{"compound": "CuYBaS₃", "space_group": "Cmcm", "method": "r²SCAN+rVV10", "E_f [eV per atom]": -2.02}
{"compound": "RhBiS", "space_group": "P2₁3", "method": "r²SCAN+rVV10", "E_f [eV per atom]": -0.52}
{"compound": "ThRhSi3", "space_group": "I4mm", "method": "r2SCAN meta-GGA", "E_f [eV per atom]": -0.83}
{"compound": "Cd₂K₂Si₂O₇", "space_group": "C222₁", "method": "PBE0", "E_f [eV per atom]": -2.17}
{"compound": "La2ZrO5", "space_group": "Pnma", "method": "HSE06 hybrid DFT", "E_f [eV per atom]": -3.60}
{"compound": "SnAg₂SeS₂", "space_group": "Cmc2₁", "method": "r2SCAN meta-GGA", "E_f [eV per atom]": -0.31}
{"compound": "YEr₆S₈", "space_group": "Fm3̄m", "method": "r²SCAN+rVV10", "E_f [eV per atom]": -2.35}
{"compound": "SrCa₂P₂O₈", "space_group": "R3̄m", "method": "r2SCAN meta-GGA", "E_f [eV per atom]": -3.12}
{"compound": "Ta₂Mg₂O₇", "space_group": "C2/m", "method": "r2SCAN meta-GGA", "E_f [eV per atom]": -3.04}
{"compound": "Sn₆Se₅", "space_group": "C2/m", "method": "r²SCAN+rVV10", "E_f [eV per atom]": -0.29}
{"compound": "Cu₄Hf₃Si₂", "space_group": "P6̄2m", "method": "r2SCAN meta-GGA", "E_f [eV per atom]": -0.53}
{"compound": "VCa₂O₃", "space_group": "Immm", "method": "r2SCAN meta-GGA", "E_f [eV per atom]": -2.84}